Calculated properties

| formula | space group | theory | Hill shear modulus [GPa] | E_Hill [GPa] | single-crystal elastic constant C11 [GPa] | single-crystal elastic constant C12 [GPa] | single-crystal elastic constant C13 [GPa] | single-crystal elastic constant C33 [GPa] |
|---|---|---|---|---|---|---|---|---|
| ordered K0.5Li1.5S | R-3m, no. 166 | MACE-MPA-0 (machine-learned potential) | 12.59 | 32.65 | 58.61 | 30.45 | 0.62 | 63.80 |
| Cd2Hg2SSe3 | P3m1 | DFT-PBEsol | 14.43 | 39.71 | 73.65 | 46.49 | 38.61 | 84.69 |
| titanium nickel arsenide (TiNi5As) | P4/mmm, no. 123 | PET-OMat-S (machine-learned potential) | 69.59 | 183.9 | 236.8 | 137.0 | 142.1 | 225.4 |
| Cd3Hg2SSe4 | R3m, no. 160 | MACE-MPA-0 (machine-learned potential) | 12.69 | 34.43 | 61.78 | 31.03 | 27.05 | 66.65 |